First-principles data

Ac$_4$N$_2$O$_2$BrCl (C222, no. 21) by r²SCAN (remark: doubtful: the cell and its end members may not have kept one structure) -> mixing enthalpy with respect to I$\bar{4}$m2 Ac$_2$NOBr and I$\bar{4}$m2 Ac$_2$NOCl 1.301 meV/atom